Formula; Case; Functional; Remark; Result
a Se vacancy with added NH near the interface of amorphous HfO2 on monolayer WSe2; 1.6 Å into the monolayer WSe2 from interface 1; HSE06+D3(BJ); "one site in one model; one charge is only metastable; the passivant doesn't stay bonded at the defect; this method missed its lab check"; "transition level above valence band of monolayer WSe2 (+2/+1) -0.19 eV; transition level above valence band of monolayer WSe2 (+1/0) -0.05 eV"
vacancy on a W site near the interface of amorphous Al2O3 on monolayer WSe2; 3.2 Å into the monolayer WSe2 from interface 2, at a site bonded to 6 Se; HISS; "one site in one model; one charge is only metastable; the same calculation in HSE06 missed its lab check"; transition level above valence band of monolayer WSe2 (+1/0) -0.10 eV